Simulation summary

With r2SCAN, we obtain for BCuRh₂ in Cmcm an interband ε2 (3 eV) of 15 and an interband ε2 (5 eV) of 6.7.
Calculations on ScGa2Sn in P4/mmm with r2SCAN yield an interband ε2 (3 eV) of 15 and an interband ε2 (5 eV) of 7.9.
Calculations on Ag2CuSnS4 in I-4 with r2SCAN yield an interband ε2 (3 eV) of 2.6 and an interband ε2 (5 eV) of 6.7.
With r2SCAN, we obtain for MnAl in Pmma an interband ε2 (3 eV) of 12 and an interband ε2 (5 eV) of 8.6.
With r2SCAN, we obtain for C₆Nb₅Sc in C2/m an interband ε2 (3 eV) of 11 and an interband ε2 (5 eV) of 13.
Calculations on Hf₂RuSi₂ in Immm with r2SCAN yield an interband ε2 (3 eV) of 10 and an interband ε2 (5 eV) of 9.4.
With r2SCAN, we obtain for Ni₉TaTi₂ in P4/mmm an interband ε2 (0.5 eV) of 3.9, an interband ε2 (0.75 eV) of 9.1, an interband ε2 (1 eV) of 13, an interband ε2 (1.25 eV) of 35, an interband ε2 (1.5 eV) of 43 and an interband ε2 (2 eV) of 56.
With r2SCAN, we obtain for BiIn₂O₈Te in Cmmm an interband ε2 (0.5 eV) of 0.00, an interband ε2 (0.75 eV) of 0.00, an interband ε2 (1 eV) of 0.00, an interband ε2 (1.25 eV) of 0.00, an interband ε2 (1.5 eV) of 0.05 and an interband ε2 (2 eV) of 0.82.